DFT results

1. t-phase (P42/nmc) ZrO2 with La and Al dopants on 3.12% and 3.12% of the cation sites and compensating vacancies on 1.56% of the O sublattice, fully relaxed, single Zr30LaAlO63 SQS: r2SCAN (remark: not checked against measurements) shortest axis of the pseudocubic unit cell 5.106 angstrom, intermediate pseudo-cubic cell parameter 5.115 angstrom, longest pseudocubic lattice constant 5.232 angstrom
2. (Sc, Nb)-codoped t-HfO2 (P42/nmc) with dopants on 6.25% and 6.25% of cation sites, respectively, fully relaxed, single Hf28Sc2Nb2O64 SQS: r²SCAN+rVV10 (remark: not checked against measurements) shortest axis of the pseudocubic unit cell 5.049 angstrom, intermediate pseudo-cubic cell parameter 5.050 angstrom, longest pseudocubic lattice constant 5.183 angstrom
3. (Gd, Ta)-codoped t-HfO2 (P42/nmc) with dopants on 12.5% and 12.5% of cation sites, respectively, fully relaxed, single Hf24Gd4Ta4O64 SQS: r2SCAN (remark: not checked against measurements; the tetragonal cell has distorted in this method) shortest axis of the pseudocubic unit cell 5.104 angstrom, intermediate pseudo-cubic cell parameter 5.126 angstrom, longest pseudocubic lattice constant 5.257 angstrom
4. P21/c Hf0.5Zr0.5O2, on a (011) polar-phase template at -1% epitaxial strain, in its own energetically favored orientation, one Hf16Zr16O64 quasirandom configuration: PBEsol (remark: not checked against measurements) shortest axis of the pseudocubic unit cell 5.111 angstrom, intermediate pseudo-cubic cell parameter 5.190 angstrom, longest pseudocubic lattice constant 5.385 angstrom
5. monoclinic P21/c HfO2 with 3.12% cation-site Ca doping and 1.56% of O sites vacant for charge compensation, on a (111) polar-phase template at -2% epitaxial strain, in its own energetically favored orientation, one Hf31CaO63 quasirandom configuration: LDA (remark: not checked against measurements; the monoclinic phase is strongly distorted) shortest axis of the pseudocubic unit cell 4.983 angstrom, intermediate pseudo-cubic cell parameter 5.097 angstrom, longest pseudocubic lattice constant 5.286 angstrom
6. Si-doped monoclinic ZrO2 (P21/c) with 12.5% of the cations substituted and the dopants clustered on neighboring sites, Zr28Si4O64 supercell, cell shape and volume relaxed to zero stress: HSE06 (remark: not checked against measurements) shortest axis of the pseudocubic unit cell 5.097 angstrom, intermediate pseudo-cubic cell parameter 5.107 angstrom, longest pseudocubic lattice constant 5.369 angstrom
7. antipolar orthorhombic (Pbca) Hf0.5Zr0.5O2 with La on 6.25% of the cation sites, Ge on 3.12% of the cation sites and compensating vacancies on 1.56% of the O sites, stress-free, one quasi-random Zr15Hf14La2GeO63 cell: r²SCAN+rVV10 (remark: not checked against measurements) shortest axis of the pseudocubic unit cell 5.040 angstrom, intermediate pseudo-cubic cell parameter 5.101 angstrom, longest pseudocubic lattice constant 5.249 angstrom
8. antipolar orthorhombic (Pbca) ZrO2 with Y on 6.25% of the cation sites and compensating vacancies on 1.56% of the O sites, clamped to the polar phase's (111) plane at 0% biaxial strain, in its own lowest orientation, one quasi-random Zr30Y2O63 cell: r2SCAN (remark: not checked against measurements) shortest axis of the pseudocubic unit cell 5.068 angstrom, intermediate pseudo-cubic cell parameter 5.129 angstrom, longest pseudocubic lattice constant 5.281 angstrom
9. monoclinic P21/c ZrO2 with 12.5% cation-site Er doping and 3.12% of O sites vacant for charge compensation, fully relaxed, single Zr28Er4O62 SQS: LDA (remark: not checked against measurements) shortest axis of the pseudocubic unit cell 5.131 angstrom, intermediate pseudo-cubic cell parameter 5.184 angstrom, longest pseudocubic lattice constant 5.272 angstrom
10. (Ca, Mo)-codoped t-HfO2 (P42/nmc) with dopants on 6.25% and 6.25% of cation sites, respectively, fully relaxed, single Hf28Ca2Mo2O64 SQS: PBEsol (remark: not checked against measurements; the tetragonal cell is distorted, and is tetragonal only on average) shortest axis of the pseudocubic unit cell 5.073 angstrom, intermediate pseudo-cubic cell parameter 5.100 angstrom, longest pseudocubic lattice constant 5.157 angstrom
11. lanthanum- and tungsten-codoped HfO2, space group Pbcn (No. 60), cation-site fractions 6.25% La and 3.12% W, fully relaxed, single Hf29La2WO64 SQS: PBEsol (remark: not checked against measurements) shortest axis of the pseudocubic unit cell 4.976 angstrom, intermediate pseudo-cubic cell parameter 5.189 angstrom, longest pseudocubic lattice constant 5.661 angstrom
12. antipolar orthorhombic (Pbca) HfO2 with Sr on 6.25% of the cation sites and compensating vacancies on 3.12% of the O sites, stress-free, one quasi-random Hf30Sr2O62 cell: PBEsol (remark: not checked against measurements) shortest axis of the pseudocubic unit cell 5.025 angstrom, intermediate pseudo-cubic cell parameter 5.121 angstrom, longest pseudocubic lattice constant 5.206 angstrom
13. antipolar Pbca-HfO2 with 12.5% of the host cations replaced by lutetium and 12.5% by niobium, fully relaxed, single Hf24Lu4Nb4O64 SQS: LDA (remark: not checked against measurements) shortest axis of the pseudocubic unit cell 4.952 angstrom, intermediate pseudo-cubic cell parameter 5.010 angstrom, longest pseudocubic lattice constant 5.178 angstrom
14. tetragonal (P42/nmc) Hf0.5Zr0.5O2 with Al on 12.5% of the cation sites, Ce on 6.25% of the cation sites and compensating vacancies on 3.12% of the O sites, stress-free, one quasi-random Hf13Zr13Al4Ce2O62 cell: r2SCAN (remark: not checked against measurements; the tetragonal cell is distorted, and is tetragonal only on average) shortest axis of the pseudocubic unit cell 5.082 angstrom, intermediate pseudo-cubic cell parameter 5.087 angstrom, longest pseudocubic lattice constant 5.224 angstrom
15. monoclinic P21/c Hf0.5Zr0.5O2 with 6.25% cation-site Ba doping and 3.12% of O sites vacant for charge compensation, on a (111) polar-phase template at -2% epitaxial strain, in its own energetically favored orientation, one Hf15Zr15Ba2O62 quasirandom configuration: PBEsol (remark: not checked against measurements) shortest axis of the pseudocubic unit cell 5.124 angstrom, intermediate pseudo-cubic cell parameter 5.126 angstrom, longest pseudocubic lattice constant 5.349 angstrom
16. Mn:ZrO2 in the antipolar Pbca phase, 3.12 cation% Mn, with compensating V_O on 1.56% of O sites, fully relaxed, single Zr31MnO63 SQS: LDA (remark: not checked against measurements) shortest axis of the pseudocubic unit cell 4.984 angstrom, intermediate pseudo-cubic cell parameter 5.042 angstrom, longest pseudocubic lattice constant 5.205 angstrom